One impact of a neutral 35 eV Ar atom on reconstructed β-Si3N4(0001) surface, free of adsorbates (along the normal, targeting a point 0.1 Å from the highest Si, on a line 0.10 Å from Si 0.6 Å below the top and 1.66 Å from N at the top, slab at 0 K, depths under the host's highest atom (negative = above)) was studied in r2SCAN molecular dynamics (remark: one trajectory, not a mean), where its instantaneous slab kinetic energy (t = 50.3 fs) equals 10.42 eV, its instantaneous slab kinetic energy (t = 70.6 fs) equals 7.93 eV, its instantaneous slab kinetic energy (t = 90.8 fs) equals 8.78 eV, its instantaneous slab kinetic energy (t = 110 fs) equals 11.17 eV, its instantaneous slab kinetic energy (t = 151.1 fs) equals 10.42 eV and its instantaneous slab kinetic energy (t = 276.4 fs) equals 4.64 eV. Within r2SCAN molecular dynamics, one impact of a neutral 75 eV Ar atom on p(2×2) asymmetric-dimer model of clean Si(100) (incident at 90° to the surface plane, undeflected path 1.79 and 0.84 Å from Si atoms at the top and 1.4 Å below it, respectively, target temperature 0 K, depth increasing inward from the highest host atom) (remark: one trajectory, not a mean) is found to have an instantaneous slab kinetic energy (t = 21.9 fs) of 6.25 eV, an instantaneous slab kinetic energy (t = 22.8 fs) of 9.65 eV, an instantaneous slab kinetic energy (t = 67.4 fs) of 39.22 eV, an instantaneous slab kinetic energy (t = 218.9 fs) of 17.70 eV, an instantaneous slab kinetic energy (t = 389.9 fs) of 12.97 eV and an instantaneous slab kinetic energy (t = 503.9 fs) of 13.16 eV. Within r2SCAN molecular dynamics, one impact of a neutral 25 eV Ar atom on α-cristobalite SiO2(101) surface with 4.9 F atoms per nm² (0° incidence (along the normal), aimed 0.1 Å from the top Si atom, passing an F 1.3 Å above the top at 0.72 Å and an Si 0.1 Å below the top at 0.10 Å, slab temperature 0 K, depths from the uppermost host atom, positive into the slab) (remark: one trajectory, not a mean) is found to have an instantaneous slab kinetic energy (t = 68.2 fs) of 9.89 eV, an instantaneous slab kinetic energy (t = 111.5 fs) of 9.02 eV, an instantaneous slab kinetic energy (t = 155.4 fs) of 6.95 eV, an instantaneous slab kinetic energy (t = 176.4 fs) of 8.09 eV, an instantaneous slab kinetic energy (t = 219.1 fs) of 7.23 eV and an instantaneous slab kinetic energy (t = 261.5 fs) of 6.21 eV. One impact of a neutral 25 eV Ar atom on bare TiN(100) (incident along the normal, aimed at a point 0.1 Å from the highest Ti atom, on a line that passes 0.10 Å from Ti 0.2 Å below the top and 0.10 Å from N 2.2 Å below the top, slab at 0 K, depths below the host's highest atom, negative above it) was studied in r2SCAN molecular dynamics (remark: one trajectory, not a mean), where its instantaneous slab kinetic energy (t = 172 fs) equals 9.00 eV and its instantaneous slab kinetic energy (t = 214 fs) equals 6.24 eV. One impact of a neutral 25 eV Ar atom on uncovered (-111) face of ZrO2 in the monoclinic phase (incidence along the surface normal, impact parameter 0.79 Å with respect to O at 1.2 Å depth and 1.61 Å with respect to Zr at 1.2 Å depth, surface temperature 0 K, depth counted downward from the top host atom) was studied in r2SCAN molecular dynamics (remark: one trajectory, not a mean), where its instantaneous slab kinetic energy (t = 1.2 fs) equals 0.00 eV, its instantaneous slab kinetic energy (t = 7.1 fs) equals 0.00 eV, its instantaneous slab kinetic energy (t = 13 fs) equals 0.00 eV, its instantaneous slab kinetic energy (t = 18.9 fs) equals 0.03 eV, its instantaneous slab kinetic energy (t = 25 fs) equals 0.66 eV and its instantaneous slab kinetic energy (t = 31.7 fs) equals 5.65 eV.